Within SevenNet-0 (machine-learned potential), K2PtC2 (P-3m1) is found to have a volume of 24.6 Å³/atom. Within DFT (PBEsol), Ca2ScNbO6 (Pmm2) is found to have a volume of 13.1 Å³/atom. GeSb2Te4 (I-4m2) was studied in rev-vdW-DF2, where its volume equals 31.8 Å³/atom. C15b Laves phase MgCu4Sn (-0.75% uniaxial strain along [110]) was studied in DFT (PBE), where its volume equals 14.8 Å³/atom. Ga4As3P (P-43m) was studied in DFT (PBEsol), where its volume equals 22.0 Å³/atom. Within DFT (PBEsol), SnSi5C6 (R3) (+1.6% biaxial strain in the (0001) plane) is found to have a volume of 11.5 Å³/atom. Al7P3As2Sb2 (R3m) (-3% biaxial strain in the (0001) plane) was studied in DFT (PBEsol), where its volume equals 22.5 Å³/atom. Within DFT (r2SCAN), HfTiSbP (P6_3mc) is found to have a volume of 19.3 Å³/atom.